Simulation summary

Formula; System; Method; Remark; Result
CH3C(O)CC(CH2)O* dissociation to CH3C(O)CC(CH)O* + H* at the (110) surface of molybdenum; -; harmonic transition-state theory on RPBE//rev-vdW-DF2; -; "log10 of the forward rate constant in s⁻¹ (200 °C) 3.6; log10 of the forward rate constant in s⁻¹ (300 °C) 5.2; log10 of the forward rate constant in s⁻¹ (400 °C) 6.3; log10 of the backward rate constant in s⁻¹ (300 °C, per site at unit coverages) 4.2"
elementary step CO2* → CO* + O* on CO-precovered Ru(0001) (5.9 CO/nm²); supercell area of 1.02 nm²; harmonic transition-state theory on RPBE//rev-vdW-DF2; the reactant is unbound in this method, so this means little; "log10 of the forward rate constant in s⁻¹ (200 °C) 11.8; log10 of the forward rate constant in s⁻¹ (300 °C) 12.1; log10 of the forward rate constant in s⁻¹ (400 °C) 12.3"